| compound | space group | system | method | remark | result |
|---|---|---|---|---|---|
| MgAl2O4 | Fd-3m | spinel structure, in tension along [100], other stresses relaxed | r2SCAN meta-GGA | past the first instability in r2SCAN | lowest phonon frequency at 17.5% tensile strain (small-supercell wavevectors, translational modes excluded, negative if imaginary) -4.17 THz; lowest phonon frequency at 20% tensile strain (small-supercell wavevectors, translational modes excluded, negative if imaginary) -5.55 THz |
| BAs | F-43m | in shear on (111) along [1-10], other stresses relaxed | r2SCAN meta-GGA | - | minimum phonon frequency over q-points commensurate with a small supercell at a shear strain of 28% (excluding acoustic modes at Γ, imaginary given as negative) 3.94 THz |
| cubic AlAs | F-43m | in uniaxial strain normal to (100), lateral lattice held | r2SCAN meta-GGA | - | lowest phonon frequency at 33% tensile strain (small-supercell wavevectors, translational modes excluded, negative if imaginary) 1.29 THz |
| cubic Mo3Al | Pm-3n | Cr3Si-type structure, in shear on (001) along [010], other stresses relaxed | r2SCAN meta-GGA | - | minimum phonon frequency over q-points commensurate with a small supercell at a shear strain of 28% (excluding acoustic modes at Γ, imaginary given as negative) 0.94 THz |
| cubic Al3Sc | Pm-3m | L12 structure, in shear on (111) along [-1-12], other stresses relaxed | r2SCAN meta-GGA | - | minimum phonon frequency over q-points commensurate with a small supercell at a shear strain of 17.5% (excluding acoustic modes at Γ, imaginary given as negative) 1.47 THz |
| cubic GaSb | F-43m | in compression along [111], other stresses relaxed | r2SCAN meta-GGA | - | minimum phonon frequency over q-points commensurate with a small supercell at a compressive strain of 12% (excluding acoustic modes at Γ, imaginary given as negative) 0.78 THz; minimum phonon frequency over q-points commensurate with a small supercell at a compressive strain of 14% (excluding acoustic modes at Γ, imaginary given as negative) 0.38 THz |
| cubic CoAl | Pm-3m | in tension along [100], other stresses relaxed | r2SCAN meta-GGA | run without spin, though a magnetic state lies lower at the highest stress | lowest phonon frequency at 22.5% tensile strain (small-supercell wavevectors, translational modes excluded, negative if imaginary) 1.58 THz; lowest phonon frequency at 25% tensile strain (small-supercell wavevectors, translational modes excluded, negative if imaginary) 0.89 THz |
| cubic RuSi | Pm-3m | in compression along [111], other stresses relaxed | r2SCAN meta-GGA | past the first instability in r2SCAN | minimum phonon frequency over q-points commensurate with a small supercell at a compressive strain of 12% (excluding acoustic modes at Γ, imaginary given as negative) -1.66 THz; minimum phonon frequency over q-points commensurate with a small supercell at a compressive strain of 20% (excluding acoustic modes at Γ, imaginary given as negative) -8.10 THz; minimum phonon frequency over q-points commensurate with a small supercell at a compressive strain of 30% (excluding acoustic modes at Γ, imaginary given as negative) -15.64 THz |
| TaAl3 | I4/mmm | D022 structure, under a constant hydrostatic pressure of 8 GPa, in tension along [100], other stresses relaxed, stress and strain counted from the hydrostatic state | r2SCAN meta-GGA | - | lowest phonon frequency at 10% tensile strain (small-supercell wavevectors, translational modes excluded, negative if imaginary) 2.35 THz; lowest phonon frequency at 12.5% tensile strain (small-supercell wavevectors, translational modes excluded, negative if imaginary) 1.45 THz |
| cubic Pt | Fm-3m | in shear on (110) along [1-10], other stresses relaxed | r2SCAN meta-GGA | a lower, probably false magnetic state was set aside; past the first instability in r2SCAN | minimum phonon frequency over q-points commensurate with a small supercell at a shear strain of 7% (excluding acoustic modes at Γ, imaginary given as negative) 1.67 THz; minimum phonon frequency over q-points commensurate with a small supercell at a shear strain of 14% (excluding acoustic modes at Γ, imaginary given as negative) 0.50 THz; minimum phonon frequency over q-points commensurate with a small supercell at a shear strain of 19.2% (excluding acoustic modes at Γ, imaginary given as negative) -0.89 THz |
| tetragonal RuO2 | P42/mnm | rutile-type structure, in shear on (001) along [010], other stresses relaxed | r2SCAN meta-GGA | - | minimum phonon frequency over q-points commensurate with a small supercell at a shear strain of 31.5% (excluding acoustic modes at Γ, imaginary given as negative) 1.87 THz |
| hexagonal WC | P-6m2 | WC-type structure, under a constant hydrostatic tension of 2 GPa, in shear on (0001) along [1-100], other stresses relaxed, stress and strain counted from the hydrostatic state | r2SCAN meta-GGA | - | minimum phonon frequency over q-points commensurate with a small supercell at a shear strain of 14% (excluding acoustic modes at Γ, imaginary given as negative) 3.89 THz |
| cubic Ru | Fm-3m | in shear on (110) along [1-10], other stresses relaxed | r2SCAN meta-GGA | - | minimum phonon frequency over q-points commensurate with a small supercell at a shear strain of 7% (excluding acoustic modes at Γ, imaginary given as negative) 2.83 THz; minimum phonon frequency over q-points commensurate with a small supercell at a shear strain of 10.5% (excluding acoustic modes at Γ, imaginary given as negative) 1.14 THz |
| hexagonal Ti5Si3 | P63/mcm | Mn5Si3-type structure, in shear on (01-10) along [0001], other stresses relaxed | r2SCAN meta-GGA | - | lowest Γ-point optical mode frequency at a shear strain of 21% (imaginary frequencies given as negative) 2.78 THz |
| cubic LiF | Fm-3m | in tension along [111], other stresses relaxed | r2SCAN meta-GGA | - | lowest phonon frequency at 15% tensile strain (small-supercell wavevectors, translational modes excluded, negative if imaginary) 2.38 THz |
| hexagonal ZnO | P63mc | wurtzite structure, under a constant hydrostatic pressure of 8 GPa, in shear on (0001) along [1-100], other stresses relaxed, stress and strain counted from the hydrostatic state | r2SCAN meta-GGA | - | minimum phonon frequency over q-points commensurate with a small supercell at a shear strain of 28% (excluding acoustic modes at Γ, imaginary given as negative) 1.42 THz |
| hexagonal TaSi2 | P6222 | C40 structure, in shear on (0001) along [-12-10], other stresses relaxed | r2SCAN meta-GGA | - | lowest Γ-point optical mode frequency at a shear strain of 20% (imaginary frequencies given as negative) 1.98 THz |